First-principles data

amorphous Zr37Al34Ta29 oxide; r²SCAN+rVV10 (remark: a learned potential made the glass); Cahill–Pohl κ$_{min}$ at 300 K: 1.0 W m-1 K-1; Cahill minimum lattice thermal conductivity κ$_{min}$ at high temperature: 1.2 W m-1 K-1; longitudinal sound velocity v$_l$: 5.51 km s⁻¹; S-wave velocity: 2.88 km s⁻¹
amorphous In71Sn18Al11 oxide; r²SCAN+rVV10 (remark: a learned potential made the glass); harmonic specific heat at 500 K: 0.443 J g⁻¹ K⁻¹; harmonic specific heat at 600 K: 0.457 J g⁻¹ K⁻¹
amorphous Si86Zr14 oxynitride with 56% N; r²SCAN+rVV10 (remark: a learned potential made the glass); optical dielectric constant: 3.64; static dielectric constant: 8.21
amorphous La–Si–O (21.8 at.% La, 15.2 at.% Si and 63 at.% O); r²SCAN+rVV10 (remark: a learned potential made the glass); ρ: 5.056 g cm⁻³; tensile modulus: 71.890 GPa; average coordination number of the cations: 5.942; mean bond length: 2.276 Å; formation energy E$_f$: -3.499 eV atom⁻¹